SnSeS (space group Imma), (110) surface, 10.8 Å film / r2SCAN meta-GGA / valence band maximum below the vacuum level: 6.0 eV
Bi3Sb3Se4Te5, neutral Se-on-Te antisite defect (Se_Te) (site 5 of 5) in a sheet, calculated in a cell of 30 atoms / HSE06@PBE (remark: doubtful) / valence band maximum below the vacuum level: 5.4 eV
LaAuO2 (space group R-3m), (11-20) surface, 3.9 Å film / DFT (PBE) / valence band maximum below the vacuum level: 4.9 eV
Cd4SSeTe2 (space group Cm), (010) surface, 8.8 Å film / DFT (PBEsol) / valence band maximum below the vacuum level: 5.5 eV
Sc2InAlN4 (space group R-3m), (11-20) surface, 4.7 Å film / DFT (PBEsol) / valence band maximum below the vacuum level: 3.9 eV
beta-Si3N4 (space group P63/m), (0001) surface, 7.3 Å film / PBEsol+D3(BJ) / valence band maximum below the vacuum level: 5.8 eV
tetragonal Pb3SeTe2 (space group I4/mmm, No. 139), (110)-oriented surface, film thickness 6.3 Å / PBE+rVV10L / valence band maximum below the vacuum level: 4.4 eV
rhombohedral ZnGePAs (space group R3m, No. 160), (11-20)-oriented surface, film thickness 4.0 Å / DFT (PBE) / valence band maximum below the vacuum level: 5.5 eV
monoclinic Bi3SbTe6 (space group Pm, No. 6), isolated sheet, number of layers: 2 / HSE06@PBE / valence band maximum below the vacuum level: 5.2 eV
HfZrO4 (space group I41/a), (110) surface, 3.6 Å film / DFT (PBEsol) / valence band maximum below the vacuum level: 6.1 eV
AlTaO4 (space group P2/c), (001) surface, 7.3 Å film / r2SCAN meta-GGA / valence band maximum below the vacuum level: 6.9 eV
monoclinic BiSbSe3 (space group Cc, No. 9), (010)-oriented surface, film thickness 14.9 Å / DFT (PBEsol) / valence band maximum below the vacuum level: 4.8 eV
matlockite-type PbFBr, (100)-oriented surface, film thickness 4.1 Å / rev-vdW-DF2 / valence band maximum below the vacuum level: 7.0 eV
rhombohedral ordered AlP0.5Sb0.5 (space group R3m, No. 160), (11-20)-oriented surface, film thickness 8.2 Å / r2SCAN meta-GGA / valence band maximum below the vacuum level: 5.4 eV
Sb4Se3Te3 (space group Pm), sheet, 2 layers / r2SCAN+D3(BJ) / valence band maximum below the vacuum level: 4.8 eV
rhombohedral Al2CTe (space group R3m, No. 160), (11-20)-oriented surface, film thickness 12.7 Å / PBE+D3(BJ) / valence band maximum below the vacuum level: 4.5 eV